{"formula": "Cs2KRh(CN)6", "sg": "P21/c, monoclinic", "xc": "DFT (r2SCAN)", "formation energy from the elements [eV per atom]": -0.3}
{"formula": "Al0.75Mn0.25B2", "sg": "P6/mmm, hexagonal", "case": "random alloy", "xc": "DFT (r2SCAN)", "formation energy from the elements [eV per atom]": -0.1}
{"formula": "gallium aluminum telluride (GaAl2Te3)", "sg": "C2/m, monoclinic", "xc": "r2SCAN+rVV10", "formation energy from the elements [eV per atom]": -0.4}
{"formula": "Mo0.476Nb0.524Si2", "sg": "P6222", "case": "random alloy", "xc": "DFT (r2SCAN)", "formation energy from the elements [eV per atom]": -0.5}